First-principles data

When NH2NH adsorbed on Mo(110) precovered with 5.3 Cl per nm² (1.12 nm² cell) is calculated with rev-vdW-DF2 (remark: this method missed its lab check on clean surfaces; the layer rearranges into a higher form than its reference, and a lower one may exist), the formation energy w.r.t. NH3(g) + H2(g) is 0.11 eV and the change in adsorption energy relative to the clean surface (positive = weaker binding) is 0.49 eV.

We ran HISS on interstitial F in amorphous InGaZnO4 (at a site where it rests at charge -1 as a fluoride ion, with F bonded to Ga at 1.93 Å, Zn at 2.01 Å, Zn at 2.29 Å, Fermi level at the conduction band minimum, against ½F2) (remark: a learned potential made the glass; not checked against measurements; one site in one model) and found that its defect formation energy E^f[X^q] for q = -1 is -4.19 eV.

When one added water molecule (whole or as two hydroxyls) in amorphous In-Zn oxide (In:Zn = 1:3) (at a site beside a void where it rests at charge 0 as two hydroxyls, with O bonded to Zn at 1.95 Å, In at 2.12 Å, and O bonded to Zn at 1.94 Å, Zn at 2.03 Å, In at 2.24 Å, Fermi level at the conduction band minimum, against water vapour) is calculated with r2SCAN (remark: a learned potential made the glass; not checked against measurements, and a related check on crystals missed; without dispersion; one site in one model), the defect formation energy E^f[X^q] for q = 0 is -0.79 eV.

When Ru(tmm)(CO)2 adsorbed on Ru(10-11) (tmm: trimethylenemethane) is calculated with optB88-vdW//rev-vdW-DF2 (remark: the same calculation in rev-vdW-DF2 missed its lab check), the ΔE_form (ref. Ru(s), CH4(g), H2O(g), H2(g)) is 4.49 eV.

When V_O near the a-Al2O3/a-InGaZn4O7 interface (5.0 Å into the amorphous InGaZn4O7 from interface 2, at a site bonded to 1 Ga + 3 In + 1 Zn, Fermi level at the VBM of amorphous InGaZn4O7, against O2 molecules) is calculated with HISS (remark: one site in one model; not checked against measurements), the E^f (q = +1) is 0.65 eV and the E^f (q = 0) is 3.50 eV.

When PH2 on Ni/Si-terminated NiSi(111) is calculated with optB88-vdW//rev-vdW-DF2 (remark: the same calculation in rev-vdW-DF2 missed its lab check), the formation energy w.r.t. PH3(g) + H2(g) is -1.01 eV.

We ran rev-vdW-DF2 on Zr(N(CH3)2)3 adsorbed on Si-terminated ZrSi2(021) (axes c < a < b) (remark: this method missed its lab check) and found that its ΔE_form (ref. Zr(s), CH4(g), NH3(g), H2(g)) is 2.11 eV.

We ran optB88-vdW//rev-vdW-DF2 on surface-bound CH3CH2CH2C on (10-11)-oriented hexagonal MoSi2 with silicon termination (remark: the same calculation in rev-vdW-DF2 missed its lab check) and found that its formation energy w.r.t. CH4(g) + H2(g) is 2.66 eV.

We ran DD-PBE0 on interstitial molecular O2 in amorphous In2O3 (at a site beside a void where it rests at charge 0 as a triplet O2 molecule, with O bonded to no metal, and O bonded to no metal, Fermi level at the conduction band minimum, against O2 gas) (remark: a learned potential made the glass; not checked against measurements, and a related check on crystals missed; without dispersion; one site in one model) and found that its defect formation energy E^f[X^q] for q = 0 is 0.88 eV, its defect formation energy E^f[X^q] for q = -1 is 0.26 eV and its defect formation energy E^f[X^q] for q = -2 is 0.26 eV.

We ran DD-PBE0 on a self-trapped-hole peroxide center with net charge +2 in amorphous Ga-Zn mixed oxide ([Ga]:[Zn] = 5:1) (on atoms within a few Å of an O site at the top of the valence band, originally bonded to Ga at 1.90 Å, Ga at 1.90 Å, Zn at 2.07 Å, Ga at 2.29 Å, Fermi level at the conduction band minimum, against the perfect film) (remark: a learned potential made the glass; not checked against measurements, and a related check on crystals missed; one site in one model) and found that its defect formation energy E^f[X^q] for q = +2 is 5.98 eV.

When SiHN(CH3)2 on Co/Si-terminated CoSi2(110) is calculated with rev-vdW-DF2 (remark: this method missed its lab check), the formation energy (gas-phase reference states: CH4, NH3, SiH4, H2) is 0.47 eV.

When N_O in amorphous In-Ga-Zn-O (In:Ga:Zn = 1:1:2) (at an O site originally bonded to Zn at 1.92 Å, Zn at 1.95 Å, In at 2.11 Å, Fermi level at the conduction band minimum, against ½N2 and ½O2) is calculated with DD-PBE0 (remark: a learned potential made the glass; not checked against measurements, and a related check on crystals missed; one site in one model), the defect formation energy E^f[X^q] for q = -1 is 3.55 eV.

When SiHN(CH3)2 adsorbed on Si-terminated C49-TiSi2(021) (axes a < c < b) is calculated with r2SCAN+rVV10//rev-vdW-DF2 (remark: the same calculation in rev-vdW-DF2 missed its lab check), the formation energy (gas-phase reference states: CH4, NH3, SiH4, H2) is 0.61 eV.

When interstitial O in amorphous In-Zn oxide (In:Zn = 1:1) (at a site where it rests at charge 0 as a peroxide ion, with O bonded to Zn at 2.04 Å, In at 2.19 Å, In at 2.21 Å, and O bonded to Zn at 2.16 Å, In at 2.23 Å, Fermi level at the conduction band minimum, against ½O2) is calculated with r2SCAN (remark: a learned potential made the glass; not checked against measurements, and a related check on crystals missed; a single hole may be bound too weakly; one site in one model), the defect formation energy E^f[X^q] for q = -1 is 0.12 eV.

We ran r2SCAN+rVV10//rev-vdW-DF2 on Ta(CH3OH)(NH2) adsorbed on N-terminated ε-TaN(10-11) (remark: the same calculation in rev-vdW-DF2 missed its lab check) and found that its formation energy with Ta(s), CH4(g), H2O(g), NH3(g) and H2(g) as reference species is -0.79 eV.

When an interstitial N2 molecule in amorphous In-Ga-Zn oxide (In:Ga:Zn = 1:2:1) (at a site beside a void where it rests at charge 0 as an N2 molecule, with N bonded to no metal, and N bonded to no metal, Fermi level at the conduction band minimum, against N2 gas) is calculated with HSE06 (remark: a learned potential made the glass; not checked against measurements; without dispersion; one site in one model), the defect formation energy E^f[X^q] for q = 0 is 1.06 eV.